We ran r2SCAN+rVV10 on tricarbonyl(2,3-dimethylbutadiene)ruthenium adsorbed on O-precovered Mo(110) (θ = 0.5 ML, threefold hollows, 2×1 structure) (A = 1.12 nm² per cell) (remark: includes a rearrangement of the surface) and found that its closest Ru···Mo contact, Ru of the molecule to Mo of the surface is 2.87 Å.
We ran r2SCAN+rVV10 on the reaction C6H9* + H2O → BuCCH + OH* at a full inhibitor layer of 1-hexyne (bound by BuCCH → C6H9* + ½ H2; 5.4 per nm²) on bare tungsten(110) (A = 1.48 nm² per cell) and found that its Bader charge on the reacting O atom in the transition state is -1.21 e and its Bader charge on the reacting H atom in the transition state is 0.50 e.
When the reaction O-H* + Ru(EtCp)2 → O-Ru(EtCp)* + EtCpH (Ru(EtCp)2 = bis(ethylcyclopentadienyl)ruthenium) at a full inhibitor layer of 1,3-diisopropylimidazol-2-ylidene (bound by IiPr + H* → C9H17N2*; 0.7 per nm²) on amorphous SiO2 with 4.1 OH per nm² (1.45 nm² cell, gas at 10 Pa) is calculated with transition-state theory on ωB97M-V//r2SCAN+rVV10 (remark: not checked against measurements; one patch of a glass that a learned potential made; the product can fall back, so it assumes a further step that takes 1 s; the slab has a lower form; with estimated vibrations), the base-10 logarithm of the per-site net rate in s⁻¹ at 250 °C, assuming no competing reactions is -15.3 and the base-10 logarithm of the per-site net rate in s⁻¹ at 350 °C, assuming no competing reactions is -12.2.
When the reaction O-H* + HfCpCl3 → O-HfCl3* + CpH (HfCpCl3 = trichloro(cyclopentadienyl)hafnium) at a full inhibitor layer of acetic acid (bound by AcOH + OH* → C2H3O2* + H2O; 6.7 per nm²), less one molecule per cell, on amorphous HfO2 with 6.7 OH per nm² (1.19 nm² cell, gas at 10 Pa) is calculated with transition-state theory on optB88-vdW//r2SCAN+rVV10 (remark: not checked against measurements; a lower path may exist; a surface atom is drawn up, over an unknown barrier; an unconfirmed saddle; one patch of a glass that a learned potential made; the top may be a constrained point on the way into the layer; with estimated vibrations), the kB T² d ln k/dT for the reaction from the adsorbed state at 250 °C is 1.73 eV, the log10 of the first-order rate constant for reaction of the adsorbed species, in s⁻¹, at 250 °C is -3.6, the log10 kr (reverse reaction, kr in s⁻¹) at 250 °C is 0.9 and the log10 of the fraction of impinging molecules that react at 250 °C is -10.2.
When the reaction Ta(NtBu)(NMe2)3 → Ta(NtBu)(NMe2)2* + NMe2* (Ta(NtBu)(NMe2)3 = (tert-butylimido)tris(dimethylamido)tantalum) on bare copper(111) (A = 1.48 nm² per cell) is calculated with rev-vdW-DF2//r2SCAN+rVV10 (remark: not checked against measurements), the annealed-surface reaction energy, separated reactants to adsorbed products is -1.30 eV.
When the reaction SiH3(NSi2H6) → SiH2(NSi2H6)* + H* on bare TiN(100) surface (supercell area 1.16 nm², p_gas = 10 Pa) is calculated with transition-state theory on r2SCAN+rVV10 (remark: this method missed its lab check on sticking probabilities), the log10 of the first-order pre-exponential factor for reaction of the adsorbed species in s⁻¹ at 250 °C is 13.1 and the log10 of the first-order rate constant for reaction of the adsorbed species, in s⁻¹, at 250 °C is 4.1.
We ran transition-state theory on r2SCAN+rVV10 on tetrakis(dimethylamido)hafnium adsorbed on bare Ru(10-10) (0.92 nm² cell) (remark: crowded by its periodic images; its electronic state is in doubt; r2SCAN+rVV10's magnetism here may be an artefact) and found that its Arrhenius Ea for molecular desorption at 250 °C is 4.58 eV, its log₁₀ of the Arrhenius prefactor for desorption of the intact molecule, in s⁻¹, at 250 °C is 23.7, its 150 °C rate constant for desorption as the intact molecule, as log10(k/s⁻¹) is -30.9, its 250 °C rate constant for desorption as the intact molecule, as log10(k/s⁻¹) is -20.5, its 350 °C rate constant for desorption as the intact molecule, as log10(k/s⁻¹) is -13.4 and its 450 °C rate constant for desorption as the intact molecule, as log10(k/s⁻¹) is -8.3.
When the reaction Mo(PhEt)2 → Mo(PhEt)* + PhEt (Mo(PhEt)2 = bis(ethylbenzene)molybdenum) on bare amorphous Al2O3 surface (A = 1.11 nm² per cell) is calculated with r2SCAN+rVV10 (remark: this method missed its lab check on barriers; a lower path may exist; crowded by its periodic images; from a constrained structure, not a true saddle; includes a rearrangement of the surface; one patch of a glass that a learned potential made), the activation barrier relative to the adsorbed state is 1.32 eV.
We ran r2SCAN+rVV10 on the reaction MoCl5 → MoCl4* + Cl* at a full inhibitor layer of butylphosphonic acid (bound by BuPO3H2 + OH* → PC4H10O3* + H2O; 3.4 per nm²) on amorphous MoO3 with 4.1 OH per nm² (a model of molybdenum's native oxide) (1.46 nm² cell) (remark: not checked against measurements; a product has no bond to the surface, and might desorb; a surface atom is drawn up, over an unknown barrier; may be too low, as electrons probably enter the slab's coarsely sampled conduction band; one patch of a glass that a learned potential made) and found that its energy of the adsorbed products relative to the separated reactants is -1.34 eV.
When H2 adsorbed on Si(100)-(2×1), with one H on each dimer atom, carrying the product of Mo(PhEt)2 → Mo(PhEt)* + PhEt (with further changes of bonds) (supercell area 1.18 nm², p_gas = 10 Pa) is calculated with transition-state theory on ωB97M-V//r2SCAN+rVV10 (remark: not checked against measurements; the precursor's own reaction is doubtful), the log10 of the fractional coverage of physisorbed or chemisorbed intact molecules in equilibrium with the gas at 250 °C, not counting reactions is -7.8.
We ran transition-state theory on HSE06-D3(BJ)//r2SCAN+rVV10 on the reaction Ru(C5H5)(CO)2* + H2 → RuH(CO)2* + CpH on amorphous WO3 with 4.1 OH per nm² (a model of tungsten's native oxide), carrying the product of O-H* + RuCpEt(CO)2 → O-Ru(C5H5)(CO)2* + C2H6 (supercell area 1.46 nm², p_gas = 10 Pa) (remark: not checked against measurements; a lower path may exist; one patch of a glass that a learned potential made; the precursor's own reaction is doubtful) and found that its log10 of the first-order rate constant for reaction of the adsorbed species, in s⁻¹, at 250 °C is -4.7.
We ran optB88-vdW//r2SCAN+rVV10 on the reaction aniline → C6H6N* + H* (by C-H scission, on the surface's metal atoms) on bare cubic TaN(100), distorted (A = 1.54 nm² per cell) (remark: r2SCAN+rVV10 missed its lab check on barriers; a structure isn't fully relaxed; its electronic state is in doubt; the ideal slab's distortion is peculiar to this cell) and found that its activation barrier relative to the adsorbed state is 1.26 eV and its ΔE‡ relative to the separated reactants is -0.88 eV.
We ran transition-state theory on r2SCAN+rVV10 on bis(cyclopentadienyl)cobalt adsorbed on disordered RuO2 layer on Ru(0001), with 3.8 OH per nm² (a model of ruthenium's native oxide) (supercell area 1.57 nm², p_gas = 10 Pa) (remark: not checked against measurements; crowded by its periodic images; one patch of a glass that a learned potential made; the adsorbed molecule is an ion) and found that its log10 of the fractional coverage of physisorbed or chemisorbed intact molecules in equilibrium with the gas at 250 °C, not counting reactions is 0.0.
We ran r2SCAN+rVV10 on dicarbonyl(cyclopentadienyl)cobalt adsorbed on a full inhibitor layer of aniline (bound by aniline → C6H6N* + ½ H2; 2.0 per nm²), less one molecule per cell, on bare cobalt(0001) (A = 1.47 nm² per cell) (remark: not checked against measurements) and found that its molecular adsorption energy (negative if bound) is -2.73 eV.
We ran optB88-vdW//r2SCAN+rVV10 on HfCl4 adsorbed on a full inhibitor layer of aniline (bound by aniline → C6H6N* + H*; 3.6 per nm²), less one molecule per cell, on unpassivated (111)-oriented CoSi2 with a terminal Si-Co-Si trilayer (A = 1.10 nm² per cell) (remark: not checked against measurements) and found that its molecular adsorption energy (negative if bound) is -1.19 eV.